Calculated properties

Pr3AgO6 (P-1) by r²SCAN → density 6.77 g/cm³, energy above competing phases -10 meV/atom
lithium dichromate (Li$_2$Cr$_2$O$_7$) (No. 12) by r²SCAN → density 2.75 g/cm³, energy above competing phases 23 meV/atom, cohesive energy 4.69 eV/atom
Tl$_4$I$_3$Br (No. 229) by r2SCAN+rVV10 → density 7.52 g/cm³, energy above competing phases 18 meV/atom, cohesive energy 2.67 eV/atom
Ti$_3$Nb$_3$HgIn (No. 146) by PBEsol → density 8.71 g/cm³, states at Fermi level 1.51 per eV per atom
Cs$_3$TlBr$_4$ (No. 25) by r2SCAN+rVV10 → density 5.23 g/cm³, energy above competing phases 11 meV/atom, cohesive energy 3.10 eV/atom
NbMoO$_5$(OH) (No. 4) by r²SCAN → density 4.28 g/cm³, energy above competing phases 17 meV/atom, cohesive energy 5.70 eV/atom
Zn$_2$GaTe$_3$I (No. 8) by r²SCAN → density 5.34 g/cm³, energy above competing phases 11 meV/atom, cohesive energy 2.52 eV/atom
AcMgBiAs (No. 139) by r2SCAN+rVV10 → density 7.88 g/cm³, energy above competing phases 168 meV/atom, cohesive energy 3.70 eV/atom, states at Fermi level 0.37 per eV per atom
PtGeS (No. 29) by r²SCAN → density 9.70 g/cm³, energy above competing phases -213 meV/atom, cohesive energy 4.85 eV/atom
Cs$_4$OCl$_2$ (No. 139) by r2SCAN+rVV10 → density 3.74 g/cm³, energy above competing phases 78 meV/atom, cohesive energy 3.01 eV/atom
C3H3O3N3 (R32) by optB86b-vdW → density 1.78 g/cm³, energy above competing phases 10 meV/atom
ThSbTe (P4/nmm) by rev-vdW-DF2 → density 8.96 g/cm³, energy above competing phases -53 meV/atom, states at Fermi level 0.49 per eV per atom
potassium niobate (KNbO$_3$) (No. 146) by r²SCAN → density 4.00 g/cm³, energy above competing phases 59 meV/atom, cohesive energy 5.88 eV/atom [observed: KNbO3 (orthorhombic, Amm2): density = 4.617 g/cm³]
calcium pyroniobate (Ca$_2$Nb$_2$O$_7$) (No. 227) by r²SCAN → density 4.42 g/cm³, energy above competing phases 39 meV/atom, cohesive energy 6.52 eV/atom [observed: Ca2Nb2O7 (P21): density = 4.39 g/cm³]
CaPd2Au3 (P6/mmm) by r²SCAN → density 11.94 g/cm³, energy above competing phases 6 meV/atom, cohesive energy 3.92 eV/atom, states at Fermi level 0.26 per eV per atom
AcAu$_2$ (No. 191) by PBE → density 12.86 g/cm³, energy above competing phases -91 meV/atom, cohesive energy 4.11 eV/atom, states at Fermi level 0.58 per eV per atom
PbHfBr6 (R-3) by r2SCAN+rVV10 → density 5.63 g/cm³, energy above competing phases 22 meV/atom, cohesive energy 3.69 eV/atom
CaGaSi (No. 194) by r²SCAN → density 3.57 g/cm³, energy above competing phases 10 meV/atom, cohesive energy 3.72 eV/atom, states at Fermi level 0.29 per eV per atom
Au3TlGe (P4mm) by PBE → density 12.41 g/cm³, energy above competing phases -4 meV/atom, cohesive energy 2.99 eV/atom, states at Fermi level 0.30 per eV per atom
Tc$_2$B$_2$C (No. 194) by r²SCAN → density 8.23 g/cm³, cohesive energy 6.79 eV/atom, states at Fermi level 0.233 per eV per atom
RbCuH2 (C2/c) by r²SCAN → density 3.60 g/cm³, energy above competing phases -62 meV/atom, cohesive energy 2.52 eV/atom
Os$_2$AlSi (No. 225) by r²SCAN → density 13.99 g/cm³, cohesive energy 6.56 eV/atom, states at Fermi level 0.44 per eV per atom
Na$_4$Bi$_2$Te (No. 123) by optB86b-vdW → density 5.07 g/cm³, states at Fermi level 0.339 per eV per atom
ThGeS (No. 139) by r²SCAN → density 8.28 g/cm³, cohesive energy 5.84 eV/atom, states at Fermi level 0.214 per eV per atom [observed: ThGeS (tetragonal, P4/nmm): density = 8.46 g/cm³ (powder, X-ray density)]
cesium tetraiodogallate (CsGaI$_4$) (No. 23) by r2SCAN+rVV10 → density 4.11 g/cm³, energy above competing phases 28 meV/atom, cohesive energy 2.62 eV/atom
Zn$_3$Al$_4$Zr$_3$N$_{10}$ (No. 160) by r²SCAN → density 5.15 g/cm³
ScRuP (No. 62) by r²SCAN → density 6.51 g/cm³, energy above competing phases 57 meV/atom, cohesive energy 5.80 eV/atom, states at Fermi level 0.33 per eV per atom
LiNi$_2$Al (No. 225) by PBEsol → density 5.67 g/cm³, states at Fermi level 0.66 per eV per atom
HfTa$_2$H$_4$ (No. 88) by r2SCAN+rVV10 → density 13.58 g/cm³, energy above competing phases 51 meV/atom, cohesive energy 4.99 eV/atom, states at Fermi level 0.33 per eV per atom
Li2SrNi2P2 (R-3m) by r²SCAN → density 4.25 g/cm³, energy above competing phases 48 meV/atom, cohesive energy 3.79 eV/atom, states at Fermi level 0.52 per eV per atom
LaOBr$_2$ (No. 12) by r2SCAN+rVV10 → density 5.41 g/cm³, energy above competing phases 27 meV/atom, cohesive energy 4.98 eV/atom
BaGe2 (P-3m1) by r²SCAN → density 5.60 g/cm³, energy above competing phases 26 meV/atom, cohesive energy 3.87 eV/atom, states at Fermi level 0.10 per eV per atom [observed: BaGe2 (orthorhombic BaSi2 type, Pnma): density = 5.14 g/cm³]